{"formula": "asymmetric 52.2° grain boundary (3 -4 0)/(2 -11 10) (Σ75) in fcc Ir", "xc": "r2SCAN + Landauer transport", "remark": "this method missed its lab check", "areal resistance [fΩ m²]": 0.587, "average reflection probability R for electrons incident from the (3 4̄ 0) grain [%]": 54.6, "average reflection probability R for electrons incident from the (2 1̄1 10) grain [%]": 53.9, "Landauer conductance per unit cross-sectional area [×10¹⁵ S/m²]": 0.9253}
{"formula": "the asymmetric 27.8° grain boundary (2 -8 7)/(-10 4 1) (Σ13) in CsCl-type IrAl", "xc": "LAK + Landauer transport", "remark": "the same calculation in r2SCAN missed its lab check on pure metals' clean boundaries; a form of nearly equal energy has another resistance; may not be converged", "areal resistance [fΩ m²]": 9.39, "average reflection probability R for electrons incident from the (2 8̄ 7) grain [%]": 72.4, "average reflection probability R for electrons incident from the (1̄0 4 1) grain [%]": 72.8, "Landauer conductance per unit cross-sectional area [×10¹⁵ S/m²]": 0.07733}
{"formula": "hcp Ru(0001) / 4 atomic planes of hcp Ti(0001) / fcc Rh(111) junction", "case": "stack listed bottom to top, 16:13:16 surface unit cells, maximum strain 1.2%, twist between close-packed rows of successive crystals 14° then 14°", "xc": "PBEsol + Landauer transport", "remark": "the same calculation in r2SCAN missed its lab check on sharp joins of pure metals; an idealized interface", "areal resistance [fΩ m²]": 1.88, "average reflection probability R for electrons incident from the lower Ru side [%]": 75.3, "mean electron reflection probability for incidence from the upper Rh [%]": 81.1, "Landauer conductance per unit cross-sectional area [×10¹⁵ S/m²]": 0.4163}
{"formula": "Ru(0001)/a-TiO/Ru(0001) sandwich with a roughly 4 Å melt-quenched TiO layer between hcp Ru electrodes", "case": "lowest-energy of 3 small samples, layers listed bottom to top, close-packed rows parallel", "xc": "r2SCAN + Landauer transport", "remark": "this method missed its lab check on sharp joins of pure metals; a learned potential made the glass", "areal resistance [fΩ m²]": 5.76, "1 − T̄ (T̄ = mean electron transmission probability) [%]": 90.7, "Landauer conductance per unit cross-sectional area [×10¹⁵ S/m²]": 0.1575}
{"formula": "(411) twin boundary in θ-CuAl2", "xc": "r2SCAN + Landauer transport", "remark": "this method missed its lab check on pure metals' clean boundaries; may include another fault beside the boundary", "areal resistance [fΩ m²]": 0.939, "1 − T̄ (T̄ = mean electron transmission probability) [%]": 46.7, "Landauer conductance per unit cross-sectional area [×10¹⁵ S/m²]": 0.4976}
{"formula": "the asymmetric 45.0° tilt grain boundary about [110], (-2 2 7)/(-5 5 3) in CsCl-type NiAl", "xc": "r2SCAN + Landauer transport", "remark": "this method missed its lab check on pure metals' clean boundaries", "areal resistance [fΩ m²]": 0.861, "average reflection probability R for electrons incident from the (2̄ 2 7) grain [%]": 45.6, "average reflection probability R for electrons incident from the (5̄ 5 3) grain [%]": 48.7, "Landauer conductance per unit cross-sectional area [×10¹⁵ S/m²]": 0.5476}
{"formula": "the (11-20) twin boundary in WC-type TaN", "xc": "PBEsol+SOC + Landauer transport", "remark": "the same calculation in r2SCAN missed its lab check on pure metals' clean boundaries; sensitive to the cell, as the crystal has few channels; may not be converged", "areal resistance [fΩ m²]": 321, "1 − T̄ (T̄ = mean electron transmission probability) [%]": 84.8, "Landauer conductance per unit cross-sectional area [×10¹⁵ S/m²]": 0.002638}
{"formula": "fcc rhodium (113) grain boundary (Σ11, symmetric tilt about [11̄0])", "xc": "r2SCAN + Landauer transport", "remark": "this method missed its lab check", "areal resistance [fΩ m²]": 0.194, "1 − T̄ (T̄ = mean electron transmission probability) [%]": 31.4, "Landauer conductance per unit cross-sectional area [×10¹⁵ S/m²]": 1.618}
{"formula": "Σ73 (661)[1-10] symmetric tilt grain boundary in fcc Al", "xc": "r2SCAN + Landauer transport", "remark": "this method missed its lab check", "areal resistance [fΩ m²]": 0.283, "1 − T̄ (T̄ = mean electron transmission probability) [%]": 27.9, "Landauer conductance per unit cross-sectional area [×10¹⁵ S/m²]": 0.9866}
{"formula": "hcp Ru(0001)–F–Ru(0001) junction with 12.3 F atoms per nm²", "case": "written bottom/top, parallel close-packed rows", "xc": "LAK + Landauer transport", "remark": "the same calculation in r2SCAN missed its lab check on sharp joins of pure metals; an idealized interface", "areal resistance [fΩ m²]": 3.86, "1 − T̄ (T̄ = mean electron transmission probability) [%]": 86.8, "Landauer conductance per unit cross-sectional area [×10¹⁵ S/m²]": 0.2248}
{"formula": "(221)[11̄0] symmetric tilt grain boundary in C11b WSi₂", "xc": "PBEsol + Landauer transport", "remark": "the same calculation in r2SCAN missed its lab check on pure metals' clean boundaries; sensitive to the cell, as the crystal has few channels", "areal resistance [fΩ m²]": 17.3, "1 − T̄ (T̄ = mean electron transmission probability) [%]": 71.0, "Landauer conductance per unit cross-sectional area [×10¹⁵ S/m²]": 0.04111}
{"formula": "11 atomic planes of Ta-terminated cubic (rock-salt) TaN(111) sandwiched between two fcc Rh(111) electrodes", "case": "bottom-up layer order, 4:3:4 surface meshes in the common cell, largest strain 0.1%, in-plane misorientation of close-packed rows 30° between layers 1 and 2 and 30° between layers 2 and 3, twinned electrodes", "xc": "PBEsol + Landauer transport", "remark": "the same calculation in r2SCAN missed its lab check on sharp joins of pure metals; an idealized interface; a lower structure may exist", "areal resistance [fΩ m²]": 1.67, "1 − T̄ (T̄ = mean electron transmission probability) [%]": 78.6, "Landauer conductance per unit cross-sectional area [×10¹⁵ S/m²]": 0.4715}
{"formula": "the (20-25)[1-210] symmetric tilt grain boundary in hcp Os", "xc": "PBEsol + Landauer transport", "remark": "the same calculation in r2SCAN missed its lab check; a lower structure may exist; may depend on the cell's size", "areal resistance [fΩ m²]": 0.812, "1 − T̄ (T̄ = mean electron transmission probability) [%]": 54.6, "Landauer conductance per unit cross-sectional area [×10¹⁵ S/m²]": 0.6728}
{"formula": "the Σ3 (110) twist grain boundary in rock-salt TiC", "xc": "r2SCAN + Landauer transport", "remark": "this method missed its lab check on pure metals' clean boundaries", "areal resistance [fΩ m²]": 29.2, "1 − T̄ (T̄ = mean electron transmission probability) [%]": 90.3, "Landauer conductance per unit cross-sectional area [×10¹⁵ S/m²]": 0.03095}
{"formula": "the asymmetric 48.9° grain boundary (1 -4 0)/(-10 -2 7) (Σ51) in fluorite AuAl2", "xc": "PBEsol+SOC + Landauer transport", "remark": "the same calculation in r2SCAN missed its lab check on pure metals' clean boundaries", "areal resistance [fΩ m²]": 1.40, "average reflection probability R for electrons incident from the (1 4̄ 0) grain [%]": 48.0, "average reflection probability R for electrons incident from the (1̄0 2̄ 7) grain [%]": 48.6, "Landauer conductance per unit cross-sectional area [×10¹⁵ S/m²]": 0.3448}
{"formula": "Σ19 (116)[1-10] symmetric tilt grain boundary in fcc Cu", "xc": "r2SCAN + Landauer transport", "remark": "this method missed its lab check; may include another fault beside the boundary; a lower structure may exist; may depend on the cell's size", "areal resistance [fΩ m²]": 0.134, "1 − T̄ (T̄ = mean electron transmission probability) [%]": 13.2, "Landauer conductance per unit cross-sectional area [×10¹⁵ S/m²]": 0.9786}
{"formula": "Σ21 (541)[-111] symmetric tilt grain boundary in bcc Mo", "xc": "LAK + Landauer transport", "remark": "the same calculation in r2SCAN missed its lab check", "areal resistance [fΩ m²]": 0.774, "1 − T̄ (T̄ = mean electron transmission probability) [%]": 46.7, "Landauer conductance per unit cross-sectional area [×10¹⁵ S/m²]": 0.6028}
{"formula": "asymmetric (1 0 1)/(1 1 2̄) GB (θ = 90°) in RhSi with the MnP structure", "xc": "r2SCAN + Landauer transport", "remark": "this method missed its lab check on pure metals' clean boundaries; sensitive to the cell, as the crystal has few channels", "areal resistance [fΩ m²]": 6.87, "average reflection probability R for electrons incident from the (1 0 1) grain [%]": 53.3, "average reflection probability R for electrons incident from the (1 1 2̄) grain [%]": 69.1, "Landauer conductance per unit cross-sectional area [×10¹⁵ S/m²]": 0.08913}
{"formula": "Σ29 (730)[001] symmetric tilt grain boundary in bcc Ta", "xc": "PBEsol+SOC + Landauer transport", "remark": "the same calculation in r2SCAN missed its lab check", "areal resistance [fΩ m²]": 0.746, "1 − T̄ (T̄ = mean electron transmission probability) [%]": 57.2, "Landauer conductance per unit cross-sectional area [×10¹⁵ S/m²]": 0.7671}
{"formula": "the bcc W(110) / 28.2 O atoms per nm² / bcc W(110) junction", "case": "listed from the bottom up, close-packed rows parallel", "xc": "PBEsol + Landauer transport", "remark": "the same calculation in r2SCAN missed its lab check on sharp joins of pure metals; an idealized interface; a lower structure may exist", "areal resistance [fΩ m²]": 97.2, "1 − T̄ (T̄ = mean electron transmission probability) [%]": 98.9, "Landauer conductance per unit cross-sectional area [×10¹⁵ S/m²]": 0.01017}
{"formula": "the CsCl-type NiAl(110) / about 10 Å of melt-quenched Ta2N / CsCl-type NiAl(110) junction", "case": "the lowest in energy of 3 small samples, listed from the bottom up, close-packed rows parallel", "xc": "r2SCAN + Landauer transport", "remark": "this method missed its lab check on sharp joins of pure metals; a learned potential made the glass; the film is partly ordered", "areal resistance [fΩ m²]": 3.41, "1 − T̄ (T̄ = mean electron transmission probability) [%]": 77.9, "Landauer conductance per unit cross-sectional area [×10¹⁵ S/m²]": 0.2284}
{"formula": "bcc W(110) / 7 atomic planes of N-terminated rock-salt TiN(111) / fcc Cu(111) junction", "case": "stack listed bottom to top, 10:9:12 surface unit cells, maximum strain 2.2%, twist between close-packed rows of successive crystals 0° then 29°", "xc": "LAK + Landauer transport", "remark": "the same calculation in r2SCAN missed its lab check on sharp joins of pure metals; an idealized interface", "areal resistance [fΩ m²]": 12.4, "average reflection probability R for electrons incident from the lower W side [%]": 90.1, "mean electron reflection probability for incidence from the upper Cu [%]": 93.4, "Landauer conductance per unit cross-sectional area [×10¹⁵ S/m²]": 0.07368}
{"formula": "Σ35 (513)[11-2] symmetric tilt grain boundary in fcc Au", "xc": "PBEsol + Landauer transport", "remark": "the same calculation in r2SCAN missed its lab check", "areal resistance [fΩ m²]": 0.198, "1 − T̄ (T̄ = mean electron transmission probability) [%]": 15.0, "Landauer conductance per unit cross-sectional area [×10¹⁵ S/m²]": 0.7553}
{"formula": "hcp Ru(0001) / 1 atomic plane of bcc Mo(110) / hcp Ru(0001) junction", "case": "stack listed bottom to top, 15:14:15 surface unit cells, maximum strain 1.8%, twist between close-packed rows of successive crystals 11° then 11°", "xc": "LAK + Landauer transport", "remark": "the same calculation in r2SCAN missed its lab check on sharp joins of pure metals; an idealized interface; a layer is distorted or partly rebuilt", "areal resistance [fΩ m²]": 0.481, "1 − T̄ (T̄ = mean electron transmission probability) [%]": 44.7, "Landauer conductance per unit cross-sectional area [×10¹⁵ S/m²]": 0.9295}
{"formula": "bcc Mo(110) / C2/m Al8Mo3(010) junction", "case": "bottom-to-top order, 26:2 surface-cell match, maximum strain 1.5%, 16° twist between close-packed rows of successive crystals", "xc": "LAK + Landauer transport", "remark": "the same calculation in r2SCAN missed its lab check on sharp joins of pure metals; an idealized interface; sensitive to the cell, as the crystal has few channels", "areal resistance [fΩ m²]": 75.0, "average reflection probability R for electrons incident from the lower Mo side [%]": 99.1, "average reflection probability of electrons arriving from the overlying Al₈Mo₃ [%]": 45.4, "Landauer conductance per unit cross-sectional area [×10¹⁵ S/m²]": 0.009632}
{"formula": "C11b MoSi₂ (213) twin boundary", "xc": "r2SCAN + Landauer transport", "remark": "this method missed its lab check on pure metals' clean boundaries; sensitive to the cell, as the crystal has few channels", "areal resistance [fΩ m²]": 20.3, "1 − T̄ (T̄ = mean electron transmission probability) [%]": 72.5, "Landauer conductance per unit cross-sectional area [×10¹⁵ S/m²]": 0.03574}
{"formula": "MoP (112̄3) twin boundary (WC type)", "xc": "LAK + Landauer transport", "remark": "the same calculation in r2SCAN missed its lab check on pure metals' clean boundaries", "areal resistance [fΩ m²]": 1.72, "1 − T̄ (T̄ = mean electron transmission probability) [%]": 54.7, "Landauer conductance per unit cross-sectional area [×10¹⁵ S/m²]": 0.3188}
{"formula": "the Ta-terminated rock-salt TaN(111) / hcp Ru(0001) junction", "case": "listed from the bottom up, matched at 3:4 surface cells, strained by up to 0.2%, each crystal's close-packed rows turned from the last one's by 30°", "xc": "r2SCAN + Landauer transport", "remark": "this method missed its lab check on sharp joins of pure metals; an idealized interface", "areal resistance [fΩ m²]": 0.909, "average reflection probability for electrons incident from the lower TaN [%]": 60.5, "mean electron reflection probability for incidence from the upper Ru [%]": 60.2, "Landauer conductance per unit cross-sectional area [×10¹⁵ S/m²]": 0.6635}
{"formula": "Σ3 (11-1)/(-1-15)[1-10] asymmetric tilt grain boundary in rock-salt TaC", "xc": "PBEsol+SOC + Landauer transport", "remark": "the same calculation in r2SCAN missed its lab check on pure metals' clean boundaries", "areal resistance [fΩ m²]": 2.66, "average reflection probability R for electrons incident from the (111̄) grain [%]": 75.4, "average reflection probability R for electrons incident from the (1̄1̄5) grain [%]": 72.5, "Landauer conductance per unit cross-sectional area [×10¹⁵ S/m²]": 0.2784}
{"formula": "two CsCl-type NiAl(110) crystals separated by 7 atomic planes of rock-salt TaN(111) with Ta termination", "case": "stack listed bottom to top, 8:11:8 surface unit cells, maximum strain 2.4%, twist between close-packed rows of successive crystals 8° then 8°", "xc": "PBEsol + Landauer transport", "remark": "the same calculation in r2SCAN missed its lab check on sharp joins of pure metals; an idealized interface", "areal resistance [fΩ m²]": 2.58, "1 − T̄ (T̄ = mean electron transmission probability) [%]": 72.7, "Landauer conductance per unit cross-sectional area [×10¹⁵ S/m²]": 0.2820}
{"formula": "(111)/(110) interphase boundary between fcc rhodium and CsCl-structure RuAl", "case": "layers bottom-up, 10:5 surface cells, max. strain 2.5%, close-packed directions parallel", "xc": "r2SCAN + Landauer transport", "remark": "this method missed its lab check on sharp joins of pure metals; an idealized interface; it has moments that may be an artifact", "areal resistance [fΩ m²]": 0.990, "average reflection probability R for electrons incident from the lower Rh side [%]": 71.4, "average reflection probability of electrons arriving from the overlying RuAl [%]": 53.4, "Landauer conductance per unit cross-sectional area [×10¹⁵ S/m²]": 0.6309}
{"formula": "bcc Mo(110) / D022 Al3Ti(112) junction", "case": "layers bottom-up, 12:3 surface cells, max. strain 0.8%, close-packed directions parallel", "xc": "r2SCAN + Landauer transport", "remark": "this method missed its lab check on sharp joins of pure metals; an idealized interface; it has moments that may be an artifact", "areal resistance [fΩ m²]": 1.73, "average reflection probability R for electrons incident from the lower Mo side [%]": 72.7, "average reflection probability of electrons arriving from the overlying Al₃Ti [%]": 38.1, "Landauer conductance per unit cross-sectional area [×10¹⁵ S/m²]": 0.3200}